Computed values

* Fe₉CoAl₄ (space group R3̄m): r²SCAN calculated density 6.56 g/cc, signed distance to the hull of all other phases (positive above) 54 meV/atom, cohesive energy of the solid 4.55 eV/atom, DOS at E_F 0.67 per eV per atom
* Mo₂MnB₂ (space group P4/mbm), (301)-oriented surface: r²SCAN surface formation energy 3.24 J m-2
* Hf₂CuGe₄ (space group Cmcm), (061)-oriented surface: r²SCAN vacuum work function 4.58 eV
* LaIn17Al6O36 (space group P1): r²SCAN E_f -2.26 eV/atom
* Sr₃MgV₁₂O₃₂ (space group C2/m): r²SCAN+U E_f -2.59 eV/atom
* Cs₂KAuGe₄ (space group Pmmn): r²SCAN E_f -0.32 eV/atom
* SmAuCd (space group P6̄2m), (202̄1)-oriented surface: r²SCAN surface formation energy 1.07 J m-2
* BiAuO₃ (space group Pnma), (100)-oriented surface: r²SCAN+rVV10 E_vac − E_VBM 6.02 eV